First-principles data

Calculations on fcc Cu Σ5 (210)[001] symmetric tilt grain boundary with RPBE (remark: the same calculation in r2SCAN missed its lab check) yield a GB energy of 0.813 J/m^2.